Task: estimate the DD-PBE0 on HSE06 geometries result for P incorporated on the O sublattice in monoclinic HfO$_{2}$ (0 charge state, spin-1/2, at the O site with 3 Hf neighbors at an average distance of 2.08 Å, near-C1 symmetry) (remark: this charge is never the stable one).
Answer: spin population summed over all Hf atoms 0.09 electrons, spin population summed over all O atoms 0.29 electrons and spin population summed over all P atoms 0.62 electrons